Computed values

DFT-r2SCAN predicts that BiAu3O6 (space group C2/m) has a nearest neighbours (Au–O) of 1.98 Å and a nearest neighbours (Bi–O) of 2.38 Å. DFT-r2SCAN gives orthorhombic Y<sub>2</sub>SrO<sub>4</sub> (space group #63) a nearest neighbours (Y–O) of 2.20 Å and a nearest neighbours (Sr–O) of 2.44 Å. r²SCAN+rVV10 predicts that rhombohedral NdCsS<sub>2</sub> (space group #166) has a nearest neighbours (Nd–S) of 2.87 Å and a nearest neighbours (Cs–S) of 3.49 Å. DFT-r2SCAN gives monoclinic IrInO<sub>4</sub> (space group #14) a nearest neighbours (Ir–O) of 1.94 Å and a nearest neighbours (In–O) of 2.11 Å. DFT-r2SCAN gives rhombohedral BiY<sub>3</sub>Li<sub>4</sub>Se<sub>8</sub> (space group #166) a nearest neighbours (Li–Se) of 2.82 Å, a nearest neighbours (Y–Se) of 2.87 Å and a nearest neighbours (Bi–Se) of 2.91 Å. r²SCAN+rVV10 predicts that monoclinic AgCuGa₂Te₂Se₂ (space group C2) has a nearest neighbours (Ga–Se) of 2.44 Å, a nearest neighbours (Cu–Se) of 2.45 Å, a nearest neighbours (Cu–Te) of 2.56 Å and a nearest neighbours (Ag–Se) of 2.62 Å. DFT-r2SCAN gives BaTi(PO4)2 (space group C2/m) a nearest neighbours (P–O) of 1.51 Å, a nearest neighbours (Ti–O) of 1.89 Å and a nearest neighbours (Ba–O) of 2.81 Å. r²SCAN+U gives cubic Fe<sub>4</sub>Cu<sub>3</sub>PrO<sub>12</sub> (space group #204) a nearest neighbours (Cu–O) of 1.86 Å, a nearest neighbours (Fe–O) of 2.01 Å and a nearest neighbours (Pr–O) of 2.62 Å. DFT-r2SCAN predicts that CaLaGaO4 (space group Pnma) has a nearest neighbours (Ga–O) of 1.81 Å, a nearest neighbours (Ca–O) of 2.34 Å and a nearest neighbours (La–O) of 2.36 Å. DFT-r2SCAN gives laurionite-type PbOHI a nearest neighbours (O–H) of 0.97 Å, a nearest neighbours (Pb–O) of 2.38 Å and a nearest neighbours (H–I) of 3.06 Å. DFT-r2SCAN predicts that Ba2MoO5 (space group Pna21) has a nearest neighbours (Mo–O) of 1.79 Å and a nearest neighbours (Ba–O) of 2.63 Å. DFT-r2SCAN gives rhombohedral Ir<sub>2</sub>CaBa<sub>7</sub>O<sub>12</sub> (space group #155) a nearest neighbours (Ir–O) of 2.06 Å, a nearest neighbours (Ca–O) of 2.38 Å and a nearest neighbours (Ba–O) of 2.58 Å.